* amorphous InGaZnO4 with a low mass density of 5.53 g cm⁻³, Ga atom (neighbours O at 1.80, 1.83, 1.86 and 1.87 Å; nearest metal Zn at 2.92 Å; 2.41 Å from the defect) at interstitial H (charge +1; as a hydroxyl; nearest metals Ga at 2.4 Å, In at 2.7 Å, Ga at 2.8 Å, Zn at 2.9 Å and Ga at 2.9 Å): r2SCAN meta-GGA (remark: not checked against measurements; a learned potential made the glass; without the cell's charged background, about 0.2 eV higher per unit of positive charge; with the core hole its sign may differ) initial-state Ga 1s core-level binding energy shift relative to the Ga average in the defect-free film 0.25 eV, initial-state Ga 1s core-level binding energy shift relative to the same atom in the defect-free structure 0.39 eV